{"formula": "trigonal Zr2Sn3S10", "sg": "P-3m1", "case": "Sn-site Al (site 2 of 2), 1 in 9", "xc": "LDA", "remark": "doubtful: it includes the strain energy of another functional's geometry", "substitution energy [eV]": -0.85}
{"formula": "orthorhombic Li2FeBr4", "sg": "Cmmm", "case": "Fe-site Ga, 1 in 4", "xc": "r²SCAN+rVV10", "substitution energy [eV]": 0.37}
{"formula": "orthorhombic Sr2Pd4InAs3", "sg": "C222", "case": "Sr-site La, 1 in 6", "xc": "SevenNet-l3i5 (machine-learned potential)", "substitution energy [eV]": -0.75}
{"formula": "PtAuGa2", "sg": "P-3m1", "case": "Pd substituting for Au, 1 in 9", "xc": "HSE06", "substitution energy [eV]": -0.99}
{"formula": "orthorhombic InGa3N4", "sg": "Pmm2", "case": "N-site O (next to 2 Ga and 2 In), 1 in 16", "xc": "r2SCAN", "remark": "doubtful", "substitution energy [eV]": -1.58}
{"formula": "trigonal SbTe", "sg": "P-3m1", "case": "Sb-site Re (site 2 of 3), 1 in 18", "xc": "optPBE-vdW", "substitution energy [eV]": 1.85}
{"formula": "AgHg2GaSe4", "sg": "I-42m", "case": "Bi substituting for Hg, 1 in 8", "xc": "PET-MAD-S 1.6 (machine-learned potential)", "substitution energy [eV]": 0.62}
{"formula": "monoclinic Sr2V2O7 (distrontium divanadate)", "sg": "C2/m", "case": "vanadium-site Ti, 1 in 6", "xc": "r²SCAN+rVV10", "substitution energy [eV]": 1.28}
{"formula": "monoclinic In6GaAs7", "sg": "Cm", "case": "As-site P (site 3 of 7), 1 in 21", "xc": "HSE06", "substitution energy [eV]": 0.05}
{"formula": "orthorhombic WTiC2", "sg": "Pmm2", "case": "Ti-site Zr, 1 in 8", "xc": "r2SCAN", "substitution energy [eV]": 0.31}
{"formula": "orthorhombic NaCNS", "sg": "Pnma", "case": "S-site Cl, 1 in 8", "xc": "r2SCAN", "substitution energy [eV]": 1.24}
{"formula": "triclinic NaAuI4O12", "sg": "P1", "case": "I-site W (site 2 of 4), 1 in 8", "xc": "optB86b-vdW", "remark": "doubtful: it includes the strain energy of another functional's geometry", "substitution energy [eV]": -4.56}
{"formula": "MgAgZn2", "sg": "I4/mmm", "case": "Al substituting for Zn, 1 in 16", "xc": "SOGGA", "remark": "doubtful: it includes the strain energy of another functional's geometry", "substitution energy [eV]": 0.19}
{"formula": "monoclinic TeS2 (tellurium disulfide)", "sg": "C2", "case": "S-site Bi, 1 in 16", "xc": "rev-vdW-DF2", "substitution energy [eV]": 0.37}
{"formula": "monoclinic Zr2TiSnS8", "sg": "P2/m", "case": "S-site N (site 2 of 4), 1 in 16", "xc": "r²SCAN+D3(BJ)-ATM+SOC", "remark": "doubtful: it includes the strain energy of another functional's geometry", "substitution energy [eV]": 2.03}
{"formula": "orthorhombic Y2Pt3ZnGa4", "sg": "C222", "case": "Pt-site Au (4-fold site), 1 in 9", "xc": "MS-PBEl", "remark": "doubtful: it includes the strain energy of another functional's geometry", "substitution energy [eV]": 0.58}